Relaxed structures from a DFT study of a regular As-As bond near the interface of Al2O3 on As-terminated GaAs(001)

They can include metastable forms and reference structures, such as a clean host or a free molecule. Learned potentials proposed many of the starting structures, and made any amorphous part.

A reaction's end (Al56As56Ga48H7NO78), relaxed in HSE06:
246
Lattice="11.3358 0 0 0 11.3358 0 -0.0883 -0.3394 31.3893" pbc="T T T"
As 9.626 3.451 0.025
As 3.635 3.51 0.253
As 1.11 6.494 0.261
As 7.551 7.303 0.307
As 0.866 0.377 0.386
H 0.043 5.439 0.504
As 10.333 10.012 0.545
As 4.859 10.131 0.741
As 6.555 0.557 0.927
Ga 8.576 5.258 1.379
Ga 11.162 2.5 1.608
Ga 5.377 2.659 1.749
Ga 2.702 5.245 1.686
Ga 0.033 8.039 1.799
Ga 5.897 8.142 1.869
Ga 2.754 10.988 1.886
Ga 8.575 10.909 2.074
As 7.079 3.941 2.998
As 4.238 6.703 3.043
As 1.319 3.814 3.146
As 9.837 6.645 3.114
As 1.437 9.449 3.247
As 4.126 1.133 3.28
As 9.941 1.133 3.284
As 7.143 9.502 3.444
Ga 5.649 5.286 4.494
Ga 8.41 2.532 4.571
Ga 11.269 5.254 4.551
Ga 2.869 8.028 4.612
Ga -0.004 10.936 4.626
Ga 2.706 2.501 4.683
Ga 8.544 8.002 4.714
Ga 5.606 10.997 4.655
As 7.056 1.07 6.024
As 4.228 3.903 5.997
As 9.858 3.878 6.028
As 1.4 6.631 5.996
As 7.028 6.635 6.047
As 4.224 9.507 6.032
As 1.368 1.009 6.083
As 9.936 9.504 6.053
Ga 5.621 2.467 7.426
Ga 0.022 8.074 7.429
Ga 8.477 10.94 7.432
Ga 11.261 2.433 7.459
Ga 2.809 5.263 7.462
Ga 8.454 5.251 7.475
Ga 5.645 8.097 7.458
Ga 2.806 10.913 7.462
As 4.229 1.019 8.841
As 9.908 6.683 8.84
As 9.875 1.002 8.892
As 1.379 3.833 8.873
As 7.041 3.832 8.881
As 4.222 6.684 8.887
As 1.412 9.47 8.871
As 7.068 9.519 8.869
Ga 2.806 2.4 10.281
Ga 8.441 2.415 10.309
Ga 5.647 5.262 10.293
Ga 11.291 5.263 10.281
Ga 2.802 8.07 10.328
Ga 8.508 8.09 10.272
Ga -0.015 10.883 10.262
Ga 5.636 10.948 10.274
As 1.405 0.944 11.681
As 7.036 0.997 11.738
As 4.23 3.829 11.692
As 9.841 3.879 11.695
As 1.38 6.632 11.748
As 7.102 6.662 11.692
As 4.214 9.533 11.697
As 9.928 9.478 11.71
Ga 11.27 2.387 12.98
Ga 5.691 8.128 13.031
Ga 2.796 5.174 13.147
Ga 8.496 10.893 13.101
Ga 5.641 2.462 13.158
Ga 8.456 5.269 13.221
Ga -0.032 8.045 13.177
Ga 2.817 10.91 13.185
As 9.843 1.088 14.44
As 4.324 6.656 14.424
As 1.373 3.627 14.471
As 7.139 9.415 14.503
As 4.263 1.017 14.582
As 1.381 9.466 14.611
As 7.032 3.839 14.661
As 9.921 6.641 14.674
Ga 5.921 11.033 15.837
Ga 11.131 10.958 15.849
Ga 11.248 4.956 15.901
Ga 2.94 7.996 15.872
Ga 5.479 5.196 16.03
Ga 2.757 2.293 16.089
Ga 8.523 2.431 16.066
Ga 8.494 8.082 16.128
H 3.29 10.819 16.905
As 1.969 5.943 16.995
As 4.316 9.717 17.172
As 9.333 10.078 17.158
As 7.061 1.045 17.521
As 10.123 3.559 17.509
As 3.697 4.207 17.457
As 6.994 6.619 17.533
H 5.918 2.106 17.574
H 0.542 9.333 17.645
As 1.145 0.486 17.72
H 2.15 9.434 17.839
N 1.267 9.777 18.212
H 1.529 6.27 18.403
Al 8.708 5.209 18.612
Al 9.968 9.919 19.447
Al 4.329 10.306 19.581
O 9.736 6.142 19.695
Al 6.405 7.418 19.77
O 10.823 8.415 19.943
O 5.363 0.371 20.112
O 5.119 8.774 20.138
O 8.196 4.366 20.172
O 2.256 7.552 20.189
Al 1.188 9.229 20.151
O 8.348 10.184 20.157
O 2.691 10.534 20.218
O 2.719 2.095 20.28
Al 7.254 0.182 20.399
Al 1.457 0.682 20.449
O 5.478 3.296 20.453
O 5.13 6.289 20.464
O -0.017 10.77 20.461
O 8.248 1.649 20.594
Al 4.428 1.851 20.597
O 0.363 4.719 20.647
O 0.253 2.074 20.684
Al 3.942 7.585 20.716
O 2.843 4.771 20.838
Al 1.552 6.005 20.803
O 7.76 7.779 20.81
Al 7.243 3.117 20.853
Al 9.599 7.476 20.916
Al 1.536 3.362 20.985
Al 9.892 4.812 20.95
Al 4.589 4.744 21.166
Al 9.985 1.717 21.326
Al 7.874 9.27 21.894
O 1.099 9.155 22.014
O 9.676 3.328 22.096
O 9.738 6.113 22.182
O 9.607 8.954 22.164
O 7.202 10.957 22.18
O 1.759 0.705 22.305
Al 10.955 10.18 22.323
O 4.398 1.723 22.361
O 3.761 7.76 22.441
O 10.119 0.456 22.53
O 1.323 6.466 22.518
O 7.004 2.943 22.624
O 1.491 3.527 22.916
O 4.85 4.565 22.875
Al 2.057 8.047 22.939
Al 3.382 0.42 23.021
O 4.126 10.275 22.999
O 6.678 8.552 23.178
Al 4.936 8.839 23.271
Al 8.563 3.104 23.449
Al 5.443 2.628 23.469
Al 1.363 1.88 23.592
Al 1.316 5.151 23.705
Al 7.528 0.271 23.801
Al 9.533 5.979 23.904
O 11.227 10.366 24.148
O 8.646 1.597 24.27
O 6.02 0.979 24.392
O 8.489 4.558 24.384
Al 10.072 0.444 24.503
O 2.751 1.178 24.505
O 8.744 7.426 24.47
O -0.023 1.849 24.617
Al 4.598 5.089 24.606
O 2.766 5.636 24.604
O 2.056 8.548 24.622
O 8.673 10.457 24.584
O 11.098 5.42 24.653
Al 6.735 7.701 24.829
O 4.928 8.275 24.943
O 4.944 3.353 24.963
O 6.282 5.971 25.041
Al 9.119 8.924 25.34
Al 0.779 9.563 25.372
Al 3.473 9.038 25.784
Al 7.499 4.936 25.852
Al 5.604 0.393 26.013
O 4.244 10.626 25.965
Al 2.856 0.572 26.184
O 7.575 8.554 26.269
O 10.738 8.788 26.274
Al -0.009 2.013 26.394
Al 2.729 6.057 26.382
O 1.91 10.374 26.383
O 10.328 0.541 26.5
O 4.147 5.068 26.5
Al 10.824 5.143 26.479
O 9.001 5.645 26.623
Al 4.731 3.415 26.735
O 4.462 1.544 26.849
O 1.715 1.895 26.824
O 6.981 0.08 26.937
O 3.148 7.716 26.948
O 10.628 3.493 26.978
O 6.556 3.866 26.967
O 1.133 5.639 26.967
Al 7.723 8.423 27.99
Al 11.128 8.712 28.089
Al 10.344 0.342 28.265
O 3.763 3.175 28.425
Al 8.841 5.672 28.4
O 7.431 6.76 28.492
Al 6.947 0.156 28.649
Al 1.738 2.38 28.565
O 9.421 8.625 28.605
Al 4.452 1.419 28.75
O 11.22 1.792 28.729
Al 6.81 3.596 28.736
O 10.554 5.524 28.689
O 1.041 7.644 28.682
Al 2.96 7.734 28.744
O 0.2 10.363 28.661
O 8.473 4.049 28.892
Al 1.05 5.762 28.899
O 5.15 -0.217 29.013
O 6.241 1.952 28.995
O 8.817 0.04 29.104
O 2.668 0.909 29.071
Al 10.567 3.559 29.062
O 1.084 3.916 29.143
O 2.914 5.928 29.072
O 7.131 9.558 29.224
O 4.847 7.815 29.278
O 5.658 4.885 29.399
O 2.945 9.449 29.372
Al 1.754 10.766 29.549
Al 3.902 4.513 29.628
Al 6.109 6.593 29.732
Al 4.753 9.565 29.736
Al 8.823 9.757 29.936
H 6.848 0.392 30.863
